DFT results

Within LAK on r²SCAN geometries, an O atom (bonded to 2 In and 1 Ga; to 3 In and 1 Ga without the defect; 2.44 Å from the defect) at an O vacancy (charge +2; the missing O was bonded to 4 In; nearest metals In at 2.1 Å, In at 2.2 Å, In at 2.5 Å, In at 2.7 Å and Ga at 3.7 Å) in amorphous ternary oxide containing indium and gallium in a mole ratio of 1 to 1 (remark: such values missed their lab check; a learned potential made the glass; the sign means little, as η is near 1) is found to have a C_Q(¹⁷O) of -4.14 MHz.
Ru on Al's site in CuAl [C2/m] (the 4i Al site whose nearest neighbor is Cu at 2.43 Å, cell with β = 125°) was studied in DFT (r2SCAN), where its defect relaxation volume (240-site supercell) equals -1.2 Å3, its nearest defect atom–Cu distance equals 2.58 Å and its Bader charge of the Ru defect atom equals -1.48 e.
A titanium dopant on a gallium site in α-Ga2O3 (charge +1) was studied in DFT (r2SCAN), where its Ti–O distance to the 3 nearest O neighbors equals 1.89 Å, its force constant k of the Ti–O stretch (3 nearest O atoms) equals 9.9 eV/Å², its interatomic distance r between Ti and its 4th–6th closest O atoms equals 2.07 Å and its radial spring constant between titanium and the 4th to 6th closest oxygen atoms equals 2.3 eV/Å².
the Mo adatom on Mo/Si-terminated A15 Mo3Si(100) (ideal cut, lowest-energy termination) was studied in RPBE + transition-state theory with r²SCAN vibrations (remark: the same calculation in r2SCAN missed its lab check on pure metals' adatoms), where its log₁₀ defect diffusivity (cm²/s) at 300 °C along the slower of two perpendicular in-plane axes equals -16.6, its log₁₀ of the surface diffusion parameter δD_s (cm³/s) for mass transport on a stoichiometric crystal at 100 °C, along the lower-diffusivity of two orthogonal in-plane axes equals -48.3, its log₁₀ of the surface diffusion parameter δD_s (cm³/s) for mass transport on a stoichiometric crystal at 300 °C, along the lower-diffusivity of two orthogonal in-plane axes equals -34.8 and its log₁₀ of the surface diffusion parameter δD_s (cm³/s) for mass transport on a stoichiometric crystal at 400 °C, along the lower-diffusivity of two orthogonal in-plane axes equals -31.1.
the reaction Al(C2H5)F* → AlF* + C2H5* on Al/Ir-terminated IrAl(110) was studied in RPBE//rev-vdW-DF2 (remark: this method puts whole depositions too far uphill), where its reaction energy relative to isolated adsorbed species, without coadsorbate interactions equals 0.04 eV.
A surface Al atom (bonded to 6 Ru and 2 Al, and to F of the adsorbate; 0.1 Å above the adsorbate-free surface's top heavy atom; one of 2 alike) beside reacted XeF2 (split into Xe (on Ru), F (on Al) and F (on Al and Ru)) on clean RuAl(110) slab (coverage 1.00 per nm²) was studied in r²SCAN ΔSCF on r²SCAN+rVV10 geometries (remark: its lab check passed, but had no case like this; its calibration, in a metal, may not carry over; other products may be lower), where its binding energy of the Al 2p3/2 photoemission line (zero at the Fermi level, calibrated using one measured line) equals 72.27 eV.
Within hybrid DFT (HSE06), a boron dopant on a nitrogen site in orthorhombic Ta3N5 (on the 4c site with 4 Ta neighbours at a mean 2.14 Å, with the pure elements as reservoirs) (remark: a lower state may be missing; an unsure finite-size correction; not checked against measurements) is found to have a formation energy (EF = Eg/2) of -0.36 eV, a favored charge state for the Fermi level at the gap center of 6 e and a formation energy at the VBM for charge state +6 of -7.17 eV.
Within transition-state theory on optB88-vdW//r²SCAN+rVV10, the reaction O-H* + MoO2Br2 → O-MoO2Br* + HBr on Cu2O(100) with 5.6 bridging OH/nm² (model of native copper oxide) (1.43 nm² cell, gas at 10 Pa) (remark: r2SCAN+rVV10 missed its lab check on sticking probabilities; an electron probably moves on adsorption; its electronic state is in doubt; the path was followed in a higher electronic state) is found to have a kB T² d ln k/dT for the reaction from the adsorbed state at 250 °C of 0.54 eV and a log10[k(250 °C)/s⁻¹] for the adsorbed precursor state reacting of 7.8.
Within ωB97M(2)//PBE0-D3(BJ), the gas-phase reaction ZrCp2Cl2 → ZrCpCl2 + Cp (remark: not checked against measurements) is found to have a ΔHr(T = 298 K) of 384.2 kJ/mol.
The band of the bend of OH bonded to Si (the lower in wavenumber of 2 such; 2 modes per cell) at the reacting site after the step Hf-O-H* + HfCl4 → Hf-O-HfCl3* + HCl (earlier: HfCl4 binds at O-H and loses Cl as HCl, then H2O replaces the grafted group's Cl with OH, releasing HCl (three times)) on α-cristobalite SiO2(101) with a single-silanol density of 4.9 nm⁻² (1.6 nm² cell) was studied in rev-vdW-DF2 (remark: such values missed their lab check in r2SCAN+rVV10; the product may have lower forms; less sure, as it couples to atoms that were held), where its intensity-weighted ⟨ν̃_harm⟩ equals 857 1/cm.
Randomly placed Hf atoms on Si sites in HfSi2 [Cmcm] (5.9 per 100 lattice sites, or 9% of the Si sites, atoms at rest, averaged over directions) was studied in LDA + Kubo-Greenwood on PBEsol geometries (remark: not checked against measurements; many defects may have changed form on relaxing; a cell changed shape, which a film might not allow), where its residual resistivity ρ0 equals 171 μΩ cm and its residual electrical resistivity normalized by defect concentration equals 29 μΩ cm per % of sites.
A loss peak (mostly the O-H stretch of OH bonded to two Al) in the infrared difference spectrum (after less before, reacting groups only, field normal to the surface, 20 cm-1 line width) of the step O-H* + SiCl4 → O-SiCl3* + HCl on hydroxylated α-Al2O3(0001) slab bearing 15.3 bridging OH per square nanometer of surface (1.4 nm² cell) was studied in r²SCAN+rVV10 (remark: not checked against measurements; the product may have lower forms), where its loss of infrared intensity per cell, expressed as that of a single line of equal height equals 37 km/mol.
Randomly placed Ni atoms on Si sites in NiSi2 [Fm-3m] (5.8 per 100 lattice sites, or 9% of the Si sites) was studied in DFT-PBEsol, where its typical Ni–Ni NN distance equals 2.47 Å, its typical interatomic distance from nickel to the closest silicon atom equals 2.28 Å and its typical Si–Si NN distance equals 2.64 Å.
Mg on Mo's site at the 1/2⟨111⟩ edge dislocation in Mo [Im-3m] (Burgers vector 1/2⟨111⟩, line along ⟨112⟩, glide plane (110), one defect per 7.7 Å of line) was studied in DFT-PBEsol, where its Mg nearest-neighbour distance at the dislocation core equals 2.75 Å, its Loewdin partial charge of the magnesium atom at the dislocation core equals 1.13 e, its core-centre distance of the minimum-energy site equals 1.8 Å and its ΔV/V (Voronoi) of its most favorable site in the clean core equals 15.5 %.
The reaction Ge2H6(g) → GeH3* + GeH3* (dissociative adsorption; GeH3 goes to the Ge adatom and GeH3 to the Ge rest atom) at an adatom and the nearest rest atom (bare Ge and bare Ge) on clean Ge(111)-2×2 with adatoms (1.66 nm² cell) was studied in r²SCAN+rVV10 (remark: this method missed its lab check on barriers), where its barrier height referenced to the adsorbed state equals 0.79 eV, its apparent barrier referenced to separated reactants equals 0.41 eV, its reverse activation energy equals 1.75 eV and its overall energy barrier (largest rise from any state to a later one) equals 0.79 eV.
one Fe atom on free-standing monolayer 1H-WS2 with a vacancy of one W and three of its S neighbours (cut from the upper face) (where it lands from above) was studied in r²SCAN+rVV10 (remark: this method missed its lab check), where its atom height above the monolayer mid-plane equals -0.22 Å.
Within DFT (r2SCAN), polar orthorhombic (Pca21) Hf0.5Zr0.5O2 with Al on 6.25% of the cation sites, Ge on 3.12% of the cation sites and compensating vacancies on 1.56% of the O sites (stress-free, one quasi-random Zr15Hf14Al2GeO63 cell, single domain, axis 1 the long one and 3 along the polarization as counted from fluorite) (remark: not checked against measurements) is found to have a stiffness matrix element C44 of 72 GPa, a stiffness matrix element C55 of 41 GPa and a stiffness matrix element C66 of 87 GPa.
Within PBE0-D3(BJ)//ωB97X-D3(BJ), the gas-phase ion-pair formation e⁻ + SnMe(OH)3 → Sn(OH)3⁻ + CH3⁺ + e⁻ (remark: not checked against measurements) is found to have a minimum energy thermochemically required for the reaction at 0 K of 9.95 eV.
the reaction CH3OH* → CH2OH* + H* on Ru(10-15) was studied in rev-vdW-DF2, where its dTS(C-H), breaking bond equals 1.45 Å, its abs(ν_imag) at the TS, rigid slab equals 852 1/cm, its net charge on the adsorbate at the saddle point (Bader partitioning) equals -0.10 e and its ZPE difference between transition state and initial state equals -0.17 eV.
Within ωB97M-V//ωB97X-D3(BJ), the gas-phase dissociative electron attachment e⁻ + BCl3(NHMe2) → BCl2(NHMe2) + Cl⁻ (remark: not checked against measurements) is found to have a minimum energy thermochemically required for the reaction at 0 K of 1.50 eV.
Within ωB97M-V/SMD//B3LYP-D4, the aqueous reaction of OH⁻ and N(CH3)4⁺ with Si(NH2)3-NHSiH3 (a model cluster for Si3N4) that breaks the Si–N bond (3 further explicit waters, etchant at 1 mol/L, its parts already together, associative path) (remark: this method missed its lab check; ωB97M-V's Si-N barriers are far below those from measured etch rates) is found to have a gas-phase electronic contribution to ΔG‡ at 25 °C of -29.5 kJ/mol, a continuum solvation contribution to the Gibbs energy of activation at 25 °C of 34.1 kJ/mol, a ΔZPE term of the free-energy barrier ΔG‡ at 25 °C of 10.5 kJ/mol, a thermal enthalpy contribution to the Gibbs free energy of activation at 25 °C of -2.0 kJ/mol and a −TΔS‡ at 25 °C of 58.5 kJ/mol.
gaseous HfBr(NMe2)2⁺ (singlet, cation of: bromobis(dimethylamido)hafnium) was studied in ωB97X-D3(BJ), where its Hirshfeld charge on Hf equals 0.93 e, its Hirshfeld charge on Br equals -0.10 e, its minimum q_Hirshfeld among the NMe₂ ligands equals 0.07 e and its highest charge on one dimethylamino ligand from Hirshfeld population analysis equals 0.10 e.
Within DFT (r2SCAN), a substitutional oxygen dopant in diamond cubic Si (charge 0) (remark: such values missed their lab check; one k-point can split like atoms by about 0.3 eV; the frozen core may make Si's shifts 10 to 20% too large) is found to have an initial-state Si 2p BE shift vs. the perfect crystal (avg. of 2 atoms, 1.9 Å from defect center) of 0.88 eV, an initial-state Si 2p BE shift vs. the perfect crystal (avg. of 2 atoms, 2.6 Å from defect center) of 0.34 eV, an initial-state Si 2p BE shift vs. the perfect crystal (avg. of 4 atoms, 3.5 Å from defect center) of -0.15 eV, an initial-state Si 2p BE shift vs. the perfect crystal (avg. of 2 atoms, 3.6 Å from defect center) of 0.17 eV, an initial-state Si 2p BE shift vs. the perfect crystal (avg. of 2 atoms, 3.7 Å from defect center) of 0.22 eV and an initial-state Si 2p BE shift vs. the perfect crystal (avg. of 2 atoms, 4.1 Å from defect center) of -0.08 eV.
Within HSE06 on r²SCAN geometries, a Zn atom (bonded to 4 O at 1.93 to 2.06 Å) (the higher in coupling of 2 such) in amorphous ternary oxide containing gallium and zinc in a mole ratio of 1 to 5 (defect-free, quenched sample 1) (remark: such values missed their lab check; a learned potential made the glass) is found to have a ⁶⁷Zn NQCC (C_Q) of 21.4 MHz.
Within a collision-limit estimate on ωB97M-V//PBE0-D3(BJ), the gas-phase reaction TeHBr → TeH + Br (remark: not checked against measurements; spin-orbit coupling is treated only roughly) is found to have a log10 of the upper-bound first-order rate constant (s⁻¹) in the high-pressure limit at 200 °C of -5.8, a log10 of the upper-bound first-order rate constant (s⁻¹) in the high-pressure limit at 300 °C of -2.1 and a log10 of the upper-bound first-order rate constant (s⁻¹) in the high-pressure limit at 400 °C of 0.4.
Within PBEsol on r²SCAN+rVV10 geometries, a free-standing (001) film of 6 cation layers cut from polar orthorhombic (Pca21) ZrO2 (polar axis c, with 1 HF taken up on each face per 27 Å² cell, faces named by its polarization as cut) (remark: not checked against measurements; the film left that phase as it relaxed, and what it became depends on the search; rough, as the bare film leaves this phase) is found to have an adsorption energy per HF relative to the bare film (negative if favorable) of -2.540 eV.
Hf(OtBu)4 adsorbed on hydroxylated anatase TiO2(001), with 4.7 terminal OH per nm² (coverage 0.39 per nm², intact) was studied in RPBE-D3//r²SCAN+rVV10 (remark: not checked against measurements; the real surface's reconstruction is left out; at best metastable, as a reacted form is lower in r2SCAN+rVV10), where its ΔE_ads (negative means binding) equals -1.44 eV.
Within DFT (r2SCAN), an In atom (bonded to 6 O at 2.07 to 2.34 Å) in amorphous In-Zn oxide (In:Zn = 5:1) (defect-free, quenched sample 1) (remark: such values missed their lab check, which had only other elements; a learned potential made the glass) is found to have a ¹¹⁵In quadrupolar coupling constant C_Q of 236 MHz and a quadrupolar asymmetry parameter ηQ of 0.76.
The silicon-lithium pair (Si_Ga–Li_Zn) in InGaZnO4 [#10] (Ga and Zn ordered in rows, charge +1, spin 1/2, about C1 symmetry, nucleus: O with 2 Ga at 1.86 to 2.08 Å and 2 Zn at 2.04 to 2.05 Å, 2.68 Å from the atom with the most spin) was studied in hybrid DFT (HSE06), where its p-projected spin magnetization within the atom's PAW sphere equals 0.036 electrons.
Within RPBE//rev-vdW-DF2, AlCl3 on Al/Rh-terminated RhAl(110) (remark: the same calculation in rev-vdW-DF2 missed its lab check) is found to have a binding energy to the surface (negative if bound) of -0.94 eV and a ΔEf (vs. Al(s), HCl(g), H2(g)) of -3.83 eV.
Within ωB97M-V/SMD//B3LYP-D4, water-induced Si–H bond rupture in Si(GeH3)(OH)2–H, a cluster model for SiGe, in aqueous solution (3 further explicit waters, in pure water, associative path) (remark: this method missed its lab check; the change with temperature is unreliable) is found to have a ΔG‡(80 °C, largest rise from reactants or any earlier minimum) of 110.3 kJ/mol, a log10 of the Eyring rate constant per bond (s⁻¹) in pure water at 80 °C of -3.5, a ΔG‡(160 °C, largest rise from reactants or any earlier minimum) of 124.5 kJ/mol and a log10 of the Eyring rate constant per bond (s⁻¹) in pure water at 160 °C of -2.1.
The etch step *Al + *OH + HF(g) → *Al-F + H2O(g) (HF turning OH into H2O) on AlN(0001) with every outermost Al singly capped (OH:H2O = 3:1) (1.00 nm² cell) was studied in rev-vdW-DF2//r²SCAN+rVV10 (remark: not checked against measurements; the polar slab has an unscreened field; the surface is metastable, as it has a lower form), where its energy of the TS referenced to the separated reactants equals -0.23 eV and its backward barrier from the adsorbed product state equals 0.46 eV.